DFT results

At the r²SCAN+rVV10 level, Cu2SnPS4F (P21) shows an energy of formation of -0.65 eV/atom.